First-principles data

According to HSE06 + one-dimensional multiphonon theory, Hg on Si's site in zinc-blende SiGe [F-43m] (an ordered alloy, net spin 3 μB at charge +1 and 2 μB at charge 0) (remark: the spin is unsure; such values missed their lab check badly, and real capture can be far faster) has a σp (direct multiphonon, 300 K, q = 0) of 1.6e-14 cm², a σp (direct multiphonon, 150 K, q = 0) of 3.1e-14 cm², a σp (direct multiphonon, 450 K, q = 0) of 1.1e-14 cm², a Cp (300 K, direct multiphonon capture, defect charge q = 0 before capture) of 2.7e-07 cm³/s and an apparent activation energy Eσ for hole capture at charge 0, from the cross-section near 300 K of -0.03 eV.

According to DD-r²SCAN + one-dimensional multiphonon theory with HSE06 coupling, the germanium–vacancy complex (Ge_Si–V_N) in β-Si3N4 (3-coordinate N site, mean N–Si bond length 1.74 Å, spin-only moments 1 μB (charge -2) and 0 μB (charge -3), charge -3 in a higher-lying local minimum) (remark: other routes probably dominate; the repulsion is overstated; such values missed their lab check badly, and real capture can be far faster) has an electron capture cross section by direct multiphonon emission at 300 K for the defect in charge state -2 of 2.8e-23 cm².

At the HSE06 + one-dimensional multiphonon theory level, iron incorporated on the hafnium sublattice (Fe_Hf) in baddeleyite-type HfO2 (μ_tot(q = +1) = 5 μB, μ_tot(q = 0) = 4 μB) (remark: the spin is unsure; the host also self-traps holes; from an extrapolated curve; near or past the s-wave limit, so it only shows fast capture; such values missed their lab check badly, and real capture can be far faster) shows a σp (direct multiphonon, 300 K, q = 0) of 8.4e-15 cm², a σp (direct multiphonon, 150 K, q = 0) of 7.9e-15 cm², a σp (direct multiphonon, 450 K, q = 0) of 8.7e-15 cm², a Cp (300 K, direct multiphonon capture, defect charge q = 0 before capture) of 5.6e-08 cm³/s and an apparent activation energy Eσ for hole capture at charge 0, from the cross-section near 300 K of 0.00 eV.

At the r²SCAN + one-dimensional multiphonon theory with HSE06 coupling level, Re on Si's site in alpha-quartz SiO2 [P3221] (net spin 2 μB at charge +1 and 1 μB at charge 0) (remark: such values missed their lab check badly, and real capture can be far faster) shows a σp (direct multiphonon, 300 K, q = 0) of 2.8e-22 cm².

According to HISS + one-dimensional multiphonon theory with HSE06 coupling, sulfur incorporated on the oxygen sublattice (S_O) in bixbyite In2O3 [Ia-3] (μ_tot(q = +1) = 1 μB, μ_tot(q = 0) = 0 μB) (remark: one charge is never the lowest (negative U); other routes probably dominate; such values missed their lab check badly, and real capture can be far faster) has an electron capture cross section by direct multiphonon emission at 300 K for the defect in charge state +1 of 2.4e-15 cm².

According to r²SCAN + one-dimensional multiphonon theory with HSE06 coupling, interstitial N in 4H-SiC [P63mc] (net spin 1 μB at charge 0 and 0 μB at charge -1, in a metastable form at charge -1) (remark: such values missed their lab check badly, and real capture can be far faster) has an electron capture cross section by direct multiphonon emission at 300 K for the defect in charge state 0 of 1.8e-14 cm².

According to HISS + one-dimensional multiphonon theory with HSE06 coupling, sulfur incorporated on the oxygen sublattice (S_O) in InGaZnO4 [P2/m] (with an ordered cation distribution, O site with local environment 1 Ga + 3 In, mean neighbour distance 2.15 Å, net spin moment 1 μB when the charge is +5 and 0 μB when it is +4, in a metastable geometry when it is +4) (remark: it has rearranged away from the named sites; one charge is never the lowest (negative U); an unsure charge correction; from an extrapolated curve; other routes probably dominate; such values missed their lab check badly, and real capture can be far faster) has an electron capture cross section by direct multiphonon emission at 300 K for the defect in charge state +5 of 9.1e-17 cm².

At the r²SCAN + one-dimensional multiphonon theory with HSE06 coupling level, W on Hf's site in HfZrO4 [Pc] (net spin 2 μB at charge -2 and 1 μB at charge -3) (remark: one charge is never the lowest (negative U); such values missed their lab check badly, and real capture can be far faster) shows an electron capture cross section by direct multiphonon emission at 300 K for the defect in charge state -2 of 2.7e-20 cm².

At the r²SCAN + one-dimensional multiphonon theory with HSE06 coupling level, a nitrogen self-interstitial (N_i) in GaN (μ_tot(q = +2) = 1 μB, μ_tot(q = +1) = 2 μB) (remark: one charge would lose its carrier to a band; other routes probably dominate; such values missed their lab check badly, and real capture can be far faster) shows an electron capture cross section by direct multiphonon emission at 300 K for the defect in charge state +2 of 6.2e-22 cm².

At the r²SCAN + one-dimensional multiphonon theory with HSE06 coupling level, the gallium vacancy (V_Ga) in β-Ga2O3 [C2/m] (4-coordinate Ga site, mean Ga–O bond length 1.84 Å, spin-only moments 2 μB (charge -1) and 1 μB (charge -2), charge -1 in a higher-lying local minimum) (remark: one charge is never the lowest (negative U); from an extrapolated curve; such values missed their lab check badly, and real capture can be far faster) shows an electron capture cross section by direct multiphonon emission at 300 K for the defect in charge state -1 of 7.7e-22 cm².

According to r²SCAN + one-dimensional multiphonon theory with HSE06 coupling, tellurium incorporated on the oxygen sublattice (Te_O) in monoclinic ZrO2 [P2_1/c] (O sublattice position coordinated by 3 Zr atoms, mean separation 2.09 Å, total spin magnetization 0 μB (charge state 0), 1 μB (charge state -1)) (remark: from an extrapolated curve; near or past the s-wave limit, so it only shows fast capture; such values missed their lab check badly, and real capture can be far faster) has an electron capture cross section by direct multiphonon emission at 300 K for the defect in charge state 0 of 1.4e-15 cm².

According to HISS + one-dimensional multiphonon theory with HSE06 coupling, iron at an interstitial site (Fe_i) in Si (μ_tot(q = +1) = 3 μB, μ_tot(q = 0) = 2 μB) (remark: this level is far from its measurements; other routes probably dominate; such values missed their lab check badly, and real capture can be far faster) has an electron capture cross section by direct multiphonon emission at 300 K for the defect in charge state +1 of 8.1e-15 cm².

According to HSE06 + one-dimensional multiphonon theory, iridium incorporated on the gallium sublattice (Ir_Ga) in CuAu-I ordered InGaAs2 [P-4m2] (μ_tot(q = +2) = 0 μB, μ_tot(q = +1) = 1 μB) (remark: from an extrapolated curve; other routes probably dominate; such values missed their lab check badly, and real capture can be far faster) has an electron capture cross section by direct multiphonon emission at 300 K for the defect in charge state +2 of 1e-20 cm², an electron capture cross section by direct multiphonon emission at 150 K for the defect in charge state +2 of 6.9e-23 cm², an electron capture cross section by direct multiphonon emission at 450 K for the defect in charge state +2 of 1.1e-19 cm², a direct multiphonon electron capture coefficient at 300 K for the defect in charge state +2 of 6.2e-13 cm³/s and a thermal activation energy of σn near 300 K, electron capture at q = +2 of 0.17 eV.